Computed values

r²SCAN+rVV10 gives HfSnS2Se2 (Pm) (remark: doubtful: it includes the strain energy of another functional's geometry) a formation enthalpy of -1.0 eV/atom.
PBE gives AuCuSn2 (P-3m1) (remark: without LO-TO splitting) a highest optical phonon frequency at Γ of 200 cm^-1.
PBE predicts that the neutral Al_Sc defect in Sc2AlGaN4 (P4/mmm) (32-atom simulation cell) has a mean outward displacement of first-shell atoms from the defect site of -0.084 Å and a maximum atomic displacement in the host lattice of 0.144 Å.
HSE06 predicts that the S_N defect (site 4 of 6) in Al3B5N8 (Cm) (1/16 substitution) (remark: doubtful) has a calculated widest band gap in the vicinity of the Fermi level of 1.387 eV.
PET-MAD-S 1.6 (machine-learned potential) gives a (11-20) slab of Ga2Al3Sb4As (R3m) (slab thickness = 8.7 Å) a specific surface energy of 0.6 J m⁻².
LDA gives a (11-20) slab of ordered In0.25Al0.75N (P3m1) (slab thickness = 8.0 Å) (remark: doubtful: it includes the strain energy of another functional's geometry) a specific surface energy of 1.9 J m⁻².
PET-OMat-S+D3(BJ) (machine-learned potential) gives CdHgZn2Se2Te2 (Pmm2) a volume of 29 Å³/atom.
WC predicts that the (111) surface of Mg3Sn (Pm-3m) (10.3 Å film) has a calculated VBM–CBM gap of 0.0 eV.
SCAN predicts that a 2D form of HfSeTe (P3m1) (5 monolayers) has an electronic DOS g(EF) of 0.158 states/eV per atom.
r2SCAN gives a (010) slab of TiSiN2O (Cc) (slab thickness = 5.8 Å) an E_vac − E_CBM of 3.1 eV.
rVV10 gives theta-Al2Cu (I4/mcm) a near-Fermi-level density of states (DOS, window half-width ≈ 0.4 eV) of 0.343 states/eV per atom.
LAK gives the neutral V_Si defect (next to 4 Hf, 9 Si and 1 Ta) in Hf3TaSi8 (C222) (24 atoms per supercell, pure elements as reference) (remark: doubtful: it includes the strain energy of another functional's geometry) an E_f of 1.9 eV.